Simulation summary

r2SCAN+rVV10 predicts that the reaction O-Al(OiPr)2* + H2O → O-Al(OH)(OiPr)* + iPrOH (co-reactant's ligand exchange; following O-H* + Al(OiPr)3 → O-Al(OiPr)2* + iPrOH; the grafted Al is bonded to one O and one OH of the surface) on α-cristobalite SiO2(101) with 4.9 single silanols per nm² (1.63 nm² cell) (remark: this method missed its lab check on barriers) has a reaction barrier with respect to the adsorbed initial state of 0.31 eV, a ΔE‡ relative to separated reactants of -0.78 eV and a transition-state energy relative to the adsorbed products of 0.13 eV.
HSE06-D3(BJ)//r2SCAN+rVV10 predicts that the etch step (*Si)2(*SiH)Si(NH2) + HCl(g) → (*Si)2SiCl(NH2) + *SiH2 (HCl breaking the Si-Si dimer bond) on Si(100)-2×1 with the dangling bond of every dimer atom saturated by one H (supercell cross-section 1.18 nm²) (remark: r2SCAN+rVV10 missed its lab check on barriers; a higher saddle may lie on the way; a proton is already shared or passed in the adsorbed state) has an activation energy Ea with respect to the adsorbed reactant state of 1.54 eV.
rev-vdW-DF2//r2SCAN+rVV10 predicts that the etch step (*Ge)(*GeH)2Ge(CH3) + HCl(g) → (*Ge)(*GeH)GeCl(CH3) + *GeH2 (HCl breaking the Ge-Ge chain bond) on H-terminated Ge(110) (one H per surface Ge atom) (supercell cross-section 1.36 nm²) (remark: r2SCAN+rVV10 missed its lab check on barriers; a lower path may exist) has an activation energy Ea with respect to the adsorbed reactant state of 1.70 eV, an E(TS) − E(separated reactants) of 1.55 eV, a reverse barrier of 0.36 eV and an overall activation barrier ΔE‡ (largest uphill difference between any state and a subsequent one) of 1.70 eV.
HSE06-D3(BJ)//r2SCAN+rVV10 predicts that the ligand transfer F* + BCl3 → Cl* + BFCl2, which hands Cl to a top Hf atom (originally bonded to 6 F) on amorphous HfOF2 model (1.39 nm^2 surface supercell) (remark: r2SCAN+rVV10 missed its lab check on barriers; a lower path may exist; one site of one small amorphous model; the barrier may be largely the molecule's release from another site) has an energy barrier from the adsorbed state of 0.60 eV, an energy of the transition state relative to the isolated reactants of -0.11 eV and an ETS − E_products(ads) of 0.62 eV.
HSE06-D3(BJ)//r2SCAN+rVV10 predicts that the etch step (*N)2(*NH)GeF + HCl(g) → (*N)2GeClF···*NH2 (HCl adding across the Ge-N back bond (to *NH); Ge in place of the reacting Si atom) on β-Si3N4(0001) slab capped with 6.0 NH2/nm² and 6.0 NH/nm² (supercell cross-section 1.50 nm²) (remark: r2SCAN+rVV10 missed its lab check on barriers; a higher saddle may lie on the way; a proton is already shared or passed in the adsorbed state) has an activation energy Ea with respect to the adsorbed reactant state of 1.36 eV.
ωB97M-V//r2SCAN+rVV10 gives the reaction H2O(g) → OH* + H* (dissociative adsorption; OH goes to the In atom and H to the Sb atom) at two bonded surface atoms (bare In and bare Sb) on clean (110) surface of InSb (periodic surface cell, 1.80 nm²) (remark: r2SCAN+rVV10 missed its lab check on barriers) an energy barrier measured from the adsorbed state of 1.82 eV, an apparent activation energy (TS relative to the separated reactants) of 1.09 eV and a reverse barrier of 0.70 eV.
r2SCAN+rVV10 gives the etch step *OH + *OH → *O + H2O(g) (H2O forming from OH and a neighbouring OH; once the site has reacted with 2 HCl) on clean La2O3(0001) (hexagonal polymorph) (supercell cross-section 1.20 nm²) (remark: not checked against measurements; other bonds change too; the initial surface may have a lower form) an activation energy Ea of 0.93 eV, a transition-state energy relative to the adsorbed products of 0.25 eV and a max(E_later − E_earlier) over all pairs of states on the reaction pathway, desorption included of 1.43 eV.
r2SCAN on r2SCAN+rVV10 geometries gives the reaction Ge-Se + NH3 → Ge-NH2 + H-Se of one molecule with one Ge-Se bond in amorphous GeSe (at one 2.4 Å bond picked as typical, with the attacked Ge bonded to 4 Se, and the leaving Se to 2 Ge at an angle of 98° to the bond) (remark: barely checked against measurements; a learned potential made the glass; other bonds change too; probably about 0.2 eV too low, to judge by coupled cluster on molecules; includes the molecule's move from another atom, where it may react more easily; a higher saddle may lie on the way) an activation barrier ΔE‡ referenced to the molecule's most stable precursor state at the bond of 1.44 eV.